Within r²SCAN, Y2MgHf [P4/mmm] is found to have a modulus of the Hf atomic spin moment with SO coupling of 0.31 μB.
Within HSE, K6BaO4 [P63mc] is found to have a computed smallest direct band-gap energy Eg,dir of 3.27 eV and a computed band-gap energy (incl. SOC) of 3.10 eV.
Within r²SCAN+U, Sr4YTi5O15 [C2/m] is found to have an yttrium electric field gradient (Vzz) of -2.23 ×10²¹ V/m² and an electric field gradient asymmetry η at the yttrium nucleus of 0.33.
Within r²SCAN+rVV10, NaInTe2 [I4/mcm] is found to have a CBM effective mass of 0.26 m0.